Calculated properties

VTaO5 (space group P2_1/c, monoclinic)
functional: r²SCAN shifted to the HSE06 gap
absorption threshold for vertical transitions at α = 1 μm⁻¹: 4.01 eV
calculated E_onset − Eg: 0.40 eV
absorption threshold for vertical transitions at α = 10 μm⁻¹: 4.34 eV
direct-transition absorption coefficient α(589 nm): 0.00 per μm
photovoltaic efficiency limit of a 0.5 μm film from direct optical transitions: 0.2 %

Ba2FeCl6 (space group P21/c)
functional: r²SCAN+U+rVV10 shifted to the HSE06 gap
absorption threshold for vertical transitions at α = 1 μm⁻¹: 4.80 eV
calculated E_onset − Eg: 0.84 eV
absorption threshold for vertical transitions at α = 10 μm⁻¹: 5.83 eV
direct-transition absorption coefficient α(589 nm): 0.00 per μm
photovoltaic efficiency limit of a 0.5 μm film from direct optical transitions: 0.0 %

C12H15N3S2 (space group Cc, monoclinic)
functional: r²SCAN+rVV10 shifted to the HSE06 gap
absorption threshold for vertical transitions at α = 1 μm⁻¹: 3.85 eV
calculated E_onset − Eg: 0.01 eV
absorption threshold for vertical transitions at α = 10 μm⁻¹: 3.85 eV
direct-transition absorption coefficient α(589 nm): 0.00 per μm
photovoltaic efficiency limit of a 0.5 μm film from direct optical transitions: 0.2 %

In2ScKBr6 (space group R-3, rhombohedral)
functional: r²SCAN+rVV10 shifted to the HSE06 gap
absorption threshold for vertical transitions at α = 1 μm⁻¹: 3.59 eV
calculated E_onset − Eg: 0.01 eV
absorption threshold for vertical transitions at α = 10 μm⁻¹: 3.68 eV
direct-transition absorption coefficient α(589 nm): 0.00 per μm
photovoltaic efficiency limit of a 0.5 μm film from direct optical transitions: 0.9 %

C4H3FN2O2 (space group P2_1/c, monoclinic)
functional: r²SCAN+rVV10 shifted to the HSE06 gap
absorption threshold for vertical transitions at α = 1 μm⁻¹: 4.50 eV
calculated E_onset − Eg: 0.09 eV
absorption threshold for vertical transitions at α = 10 μm⁻¹: 4.56 eV
direct-transition absorption coefficient α(589 nm): 0.00 per μm
photovoltaic efficiency limit of a 0.5 μm film from direct optical transitions: 0.0 %

Cr2BiCsO8 (space group P-3, trigonal)
functional: r²SCAN shifted to the HSE06 gap
absorption threshold for vertical transitions at α = 1 μm⁻¹: 3.48 eV
calculated E_onset − Eg: 0.26 eV
absorption threshold for vertical transitions at α = 10 μm⁻¹: 3.49 eV
direct-transition absorption coefficient α(589 nm): 0.00 per μm
photovoltaic efficiency limit of a 0.5 μm film from direct optical transitions: 1.2 %

cadmium monouranate (space group Cmmm, orthorhombic)
functional: r²SCAN shifted to the HSE06 gap
absorption threshold for vertical transitions at α = 1 μm⁻¹: 4.02 eV
calculated E_onset − Eg: 0.16 eV
absorption threshold for vertical transitions at α = 10 μm⁻¹: 4.44 eV
direct-transition absorption coefficient α(589 nm): 0.00 per μm
photovoltaic efficiency limit of a 0.5 μm film from direct optical transitions: 0.0 %

CaCu2SiS4 (space group I-42m)
functional: r²SCAN shifted to the HSE06 gap
absorption threshold for vertical transitions at α = 1 μm⁻¹: 3.52 eV
calculated E_onset − Eg: 0.48 eV
absorption threshold for vertical transitions at α = 10 μm⁻¹: 3.90 eV
direct-transition absorption coefficient α(589 nm): 0.00 per μm
photovoltaic efficiency limit of a 0.5 μm film from direct optical transitions: 1.3 %

TaCs3Se4 (space group Pnma, orthorhombic)
functional: r²SCAN+rVV10 shifted to the HSE06 gap
absorption threshold for vertical transitions at α = 1 μm⁻¹: 3.42 eV
calculated E_onset − Eg: 0.11 eV
absorption threshold for vertical transitions at α = 10 μm⁻¹: 3.58 eV
direct-transition absorption coefficient α(589 nm): 0.00 per μm
photovoltaic efficiency limit of a 0.5 μm film from direct optical transitions: 1.6 %

TmBr2F (space group Immm)
functional: r²SCAN+rVV10 shifted to the HSE06 gap
remark: 4f levels left out
absorption threshold for vertical transitions at α = 1 μm⁻¹: 5.37 eV
calculated E_onset − Eg: 0.50 eV
absorption threshold for vertical transitions at α = 10 μm⁻¹: 5.56 eV
direct-transition absorption coefficient α(589 nm): 0.00 per μm
photovoltaic efficiency limit of a 0.5 μm film from direct optical transitions: 0.0 %

GaCu2BS4 (space group I-4, tetragonal)
functional: r²SCAN shifted to the HSE06 gap
absorption threshold for vertical transitions at α = 1 μm⁻¹: 3.20 eV
calculated E_onset − Eg: 0.12 eV
absorption threshold for vertical transitions at α = 10 μm⁻¹: 3.61 eV
direct-transition absorption coefficient α(589 nm): 0.00 per μm
photovoltaic efficiency limit of a 0.5 μm film from direct optical transitions: 3.0 %

GaAgGeO4 (space group I-4, tetragonal)
functional: r²SCAN shifted to the HSE06 gap
absorption threshold for vertical transitions at α = 1 μm⁻¹: 3.49 eV
calculated E_onset − Eg: 0.58 eV
absorption threshold for vertical transitions at α = 10 μm⁻¹: 5.26 eV
direct-transition absorption coefficient α(589 nm): 0.00 per μm
photovoltaic efficiency limit of a 0.5 μm film from direct optical transitions: 1.2 %